Calculated properties

Task: estimate the DFT (r2SCAN) result for AgFeGa [P4/nmm].
Answer: perceptual lightness L* 76, a* 3, color parameter b* 2 and C* value in CIELAB color space 3